DFT results

DFT-r2SCAN gives LaAu5Ge2 (space group Immm) a real part of the relative permittivity at 633 nm of -2.6 and an imaginary part of the dielectric function at 633 nm of 20.
r2SCAN+rVV10 gives Y2As (space group Pnma) a real part of the relative permittivity at 633 nm of 3.2 and an imaginary part of the dielectric function at 633 nm of 11.
DFT-r2SCAN predicts that Rh2HfIn (space group Fm-3m) has a real part of the relative permittivity at 633 nm of 3.0 and an imaginary part of the dielectric function at 633 nm of 15.
DFT-r2SCAN gives LaIr4In6 (space group I-42m) a real part of the relative permittivity at 633 nm of 2.7 and an imaginary part of the dielectric function at 633 nm of 15.